{"formula": "Si₃GeO₈", "sg": "Cc, No. 9", "xc": "DFT (r2SCAN)", "mean Si–neighbor distance (4 nearest neighbors) [angstrom]": 1.617, "mean Ge–neighbor distance (4 nearest neighbors) [angstrom]": 1.729}
{"formula": "PbSi3", "sg": "C2/m", "xc": "DFT (r2SCAN)", "mean Si–neighbor distance (4 nearest neighbors) [angstrom]": 2.470}
{"formula": "SnSi₅N₈", "sg": "Pm, No. 6", "xc": "DFT (r2SCAN)", "mean Si–neighbor distance (4 nearest neighbors) [angstrom]": 1.752, "mean Sn–neighbor distance (4 nearest neighbors) [angstrom]": 1.965}
{"formula": "Ca₂Mg₂Si₃Ge₃", "sg": "Pm, No. 6", "xc": "DFT (r2SCAN)", "mean Si–neighbor distance (4 nearest neighbors) [angstrom]": 2.503, "mean Ge–neighbor distance (4 nearest neighbors) [angstrom]": 2.550}